DFT results

ScTaP2 (space group R-3m, rhombohedral) by TM => formation energy from the elements -1.08 eV atom⁻¹
ZnTl2Se4 (space group P-42m, tetragonal) by PET-OMAD-S (machine-learned potential) => formation energy from the elements -0.29 eV atom⁻¹
Ti3Al (space group I4/mmm, tetragonal) by PET-OMAD-S (machine-learned potential) => formation energy from the elements -0.26 eV atom⁻¹ [observed: Ti3Al (ε): formation enthalpy = -110 kJ/mol, or -0.286 eV/atom]
ZrNi2Cu (space group I-4m2, tetragonal) by DFT-LDA => formation energy from the elements -0.36 eV atom⁻¹
MgBe2As2 (space group P-3m1) by PET-OMat-S (machine-learned potential) => formation energy from the elements -0.33 eV atom⁻¹
RhCu2Al4 (space group Cmmm, orthorhombic) by PET-OMat-S (machine-learned potential) => formation energy from the elements -0.49 eV atom⁻¹
Y3PdLiAg (space group I4/mmm, tetragonal) by BEEF-vdW => formation energy from the elements -0.37 eV atom⁻¹
NaBa2CsCl6 (space group R3, rhombohedral) by DFT-LDA (remark: doubtful: it includes the strain energy of another functional's geometry) => formation energy from the elements -2.38 eV atom⁻¹
Mg3HfZr5N3 (space group Cm, monoclinic) by PET-OMAD-S (machine-learned potential) => formation energy from the elements -1.01 eV atom⁻¹
KNaSbH (space group P3m1, trigonal) by DFT-LDA (remark: doubtful: it includes the strain energy of another functional's geometry) => formation energy from the elements -0.31 eV atom⁻¹
Hg3Zn2Se5 (space group R3m) by SevenNet-0 (machine-learned potential) => formation energy from the elements -0.39 eV atom⁻¹
FeRhAl2 (space group P4/mmm) by MACE-MPA-0 (machine-learned potential) => formation energy from the elements -0.73 eV atom⁻¹
Ti3Mo2Cu (space group P4/mmm, tetragonal) by TPSS => formation energy from the elements -0.09 eV atom⁻¹
La2NbAsO8 (space group I-4m2, tetragonal) by r²SCAN => formation energy from the elements -2.97 eV atom⁻¹
Ge4Se3S (space group Pm, monoclinic) by r2SCAN+rVV10 => formation energy from the elements -0.24 eV atom⁻¹
Ba4AsSe2F (space group P2/m, monoclinic) by DFT-LDA (remark: doubtful: it includes the strain energy of another functional's geometry) => formation energy from the elements -2.00 eV atom⁻¹